When the hcp Ru(0001) / one sheet of graphene / CsCl-type NiAl(110) junction (listed from the bottom up, matched at 15:18:8 surface cells, strained by up to 2.6%, each crystal's close-packed rows turned from the last one's by 18° then 19°, taking the sheet's zigzag rows) is calculated with r²SCAN+rVV10 (remark: an idealized interface; a lower structure may exist), the net Bader charge per area of the lower Ru is 2.1 e/nm², the net Bader charge per area of the graphene is -2.1 e/nm² and the net Bader charge per area of the upper NiAl is 0.0 e/nm².
When the transfer of N(CH$_3$)$_2$ from adsorbed Al(N(CH$_3$)$_2$)I to the Al-terminated Al$_3$Ti(110) surface leaving adsorbed AlI is calculated with r²SCAN+rVV10//rev-vdW-DF2 (remark: this method puts whole depositions too far uphill), the reaction energy (each species adsorbed separately) is 0.49 eV.